DFT results

Task: estimate the r2SCAN+rVV10 result for the reaction Ti(NMe2)4 → Ti(NMe2)3* + NMe2* (dissociative adsorption) on bare ZrO₂(1̄11) in the monoclinic phase (simulation cell of area 1.33 nm²).
Answer: TS bond length of the new Ti-O bond 1.84 angstrom, TS bond length of the new N-Zr bond 2.17 angstrom and saddle-point distance R(Ti···N) of the bond broken in the reaction 3.03 angstrom